Computed values

| Formula | Case | Method | Remark | Lowest removal energy found among the sites, with any ligands supplied by the surface [eV] |
|---|---|---|---|---|
| silicon (111) surface, initially bare with a (2×2) adatom and rest-atom structure, with 2.6 × 10¹⁴ H atoms/cm² adsorbed | removal of one surface atom as SiH(g), periodic surface cell, 1.53 nm² in area | HSE06//r²SCAN+rVV10 | not checked against measurements; a rebuilt layer, which a real surface needn't reach; an upper bound | 5.06 |